[r2SCAN] Co2NiGa3 in P4/mmm, (110) surface, 7.9 Å film: mean distance to the nearest neighbour = 2.446 Å, distance between the film's outermost nuclei = 6.223 Å, shortest distance between two atoms = 2.398 Å
[r2SCAN] B2 CoZr(110) slab, film 13.3 angstroms in thickness (remark: not the ground state): mean distance to the nearest neighbour = 2.696 Å, distance between the film's outermost nuclei = 11.44 Å, shortest distance between two atoms = 2.563 Å
[PBEsol] Ni₂MnW(100) slab in I4/mmm, film 5.3 angstroms in thickness: mean distance to the nearest neighbour = 2.473 Å, distance between the film's outermost nuclei = 3.881 Å, shortest distance between two atoms = 2.420 Å
[r2SCAN] Hf₄Se(100) slab in I4̄2d, film 12.4 angstroms in thickness: mean distance to the nearest neighbour = 2.717 Å, distance between the film's outermost nuclei = 11.09 Å, shortest distance between two atoms = 2.656 Å
[r2SCAN] Ti4AlSb in C2/m, (110) surface, 6.8 Å film: mean distance to the nearest neighbour = 2.631 Å, distance between the film's outermost nuclei = 4.861 Å, shortest distance between two atoms = 2.546 Å
[HSE06] VHfO₄(010) slab in P2/c, film 15.3 angstroms in thickness: mean distance to the nearest neighbour = 1.872 Å, distance between the film's outermost nuclei = 14.62 Å, shortest distance between two atoms = 1.765 Å
[HSE06] K₂GeF₆(110) slab in Fm3̄m, film 8.7 angstroms in thickness: mean distance to the nearest neighbour = 2.027 Å, distance between the film's outermost nuclei = 8.212 Å, shortest distance between two atoms = 1.781 Å
[PBEsol] MoCo₂Si₃(112̄0) slab in R3m, film 3.8 angstroms in thickness: mean distance to the nearest neighbour = 2.236 Å, distance between the film's outermost nuclei = 2.026 Å, shortest distance between two atoms = 2.198 Å